Simulation summary

DFT-r2SCAN gives BaCaHf2O6 (P4/mmm) (on the lattice of BaSrHf2O6) (remark: doubtful) a hole mass (harmonic mean over directions) of 1.292 m_e.
In experiments on ZnTe (F-43m), the hole mass is 0.6 m_e (zinc blende, single value) and the melting point is 1563 K. DFT-r2SCAN predicts that ZnTe has a hole mass (harmonic mean over directions) of 0.226 m_e and a melting point of 1429 K.